First-principles data

compound	case	functional	remark	result
H-covered Ge(100)-p(2×1) with all dimers doubly occupied (one H per dimer Ge)	C atom (in C6H14N; bonded to 3 H and C; one of 4 alike) of the adsorbed product of the step Ge-H* + SiH3(NiPr2) → Ge-NiPr2* + SiH4, adsorbed at an areal density of 0.78/nm²	r2SCAN+rVV10	the product may have lower forms	bond distance R(C–H) 1.09 Å; r(C-C) 1.53 Å; height z (z = 0 at the top heavy atom of the adsorbate-free surface) 3.2 Å
surface-hydroxylated (0001) α-Al₂O₃ (areal density of bridging OH = 15.3 nm⁻²)	C atom (bonded to 3 H and C; one of 5 alike) of intact adsorbed Ta(OEt)5, adsorbed at an areal density of 0.73/nm²	r2SCAN+rVV10	-	bond distance R(C–H) 1.09 Å; r(C-C) 1.52 Å; height z (z = 0 at the top heavy atom of the adsorbate-free surface) 3.7 Å
α-quartz SiO2(10-10) with 7.6 vicinal silanols per nm²	C atom (in C5H16NSi, which has no bond to the surface; bonded to 3 H and Si; C-Si 1.85 Å; one of 2 alike) of reacted SiMe3(NMe2) (turned into C5H16NSi (with H from the slab, with no bond to the surface)), coverage 0.76 per nm²	r2SCAN+rVV10	other products may be lower	bond distance R(C–H) 1.09 Å; height z (z = 0 at the top heavy atom of the adsorbate-free surface) 2.2 Å
OH/H-terminated Si(100)-(2×1) (one of each per dimer, all OH on the same side of the dimer row)	C atom (in a molecule with no bond to the surface; bonded to H and 2 N) of intact adsorbed imidazole, adsorbed at an areal density of 0.85/nm²	r2SCAN+rVV10	the surface is metastable, as it has a lower form	bond distance R(C–H) 1.08 Å; smallest bond length d(C–N) 1.32 Å; length of the longest carbon–nitrogen bond 1.35 Å; height z (z = 0 at the top heavy atom of the adsorbate-free surface) 1.1 Å